Computed values

orthorhombic Ni-Cu-Sn compound Ni2CuSn (space group Pmmm, orthorhombic) by MS1 -> DOS within ~0.4 eV of EF 0.571 states/eV per atom